Formula & Case & Functional & Remark & Result \\
\hline
bare Ru(10$\bar{1}$0) surface & reaction [C5H14NSi]* + Hf(NMe2)4 → NMe2* + [C5H14NSi]Hf(NMe2)3* (Hf(NMe2)4 = tetrakis(dimethylamido)hafnium) at a full inhibitor layer of (dimethylamino)trimethylsilane (bound by SiMe3(NMe2) → SiC5H14N* + ½ H2; 2.2 per nm²), 0.92 nm² slab cell, gas phase at 10 Pa & transition-state theory on r2SCAN+rVV10 & not checked against measurements; a structure isn't fully relaxed; crowded by its periodic images; from a constrained structure, not a true saddle; its electronic state is in doubt; r2SCAN+rVV10's magnetism here may be an artefact; the final products' energy is unknown; with estimated vibrations & log10 of the net rate per site in s⁻¹ at 150 °C, ignoring competing reactions -35.8; log10 of the net rate per site in s⁻¹ at 250 °C, ignoring competing reactions -30.3; log10 of the net rate per site in s⁻¹ at 350 °C, ignoring competing reactions -26.5 \\
bare Mo(110) surface & reaction C5H13O2Si* → C3H7* + C2H6O2Si* at a full inhibitor layer of trimethoxy(propyl)silane (bound by Si(nPr)(OMe)3 → SiC5H13O2* + CH2O* + ½ H2; 2.0 per nm²), 1.54 nm² of surface per supercell & transition-state theory on r2SCAN+rVV10 & this method missed its lab check on layers' densities and losses; a higher saddle may lie on the way; other bonds change too; the product can fall back, so it assumes a further step that takes 1 s; the products may lie far above their lowest places; with estimated vibrations & log10 of the net rate per site in s⁻¹ at 150 °C, ignoring competing reactions -2.6; log10 of the net rate per site in s⁻¹ at 250 °C, ignoring competing reactions -2.1 \\